transition-state theory on optB88-vdW//r2SCAN+rVV10 gives the reaction C6H13S* → C6H13* + S* at a full inhibitor layer of hexanethiol (bound by HexSH → C6H13S* + ½ H2; 6.1 per nm²) on clean copper (111) surface (surface cell area 1.48 nm²) (remark: r2SCAN+rVV10 missed its lab check on layers' densities and losses) an Arrhenius activation energy for the forward reaction (250 °C) of 1.37 eV, a decadic logarithm of the rate constant for the forward step in s⁻¹ at 250 °C of -0.2 and a log10 of the site-normalized forward reaction rate in s⁻¹ at 250 °C, treating the reaction as irreversible of -0.2.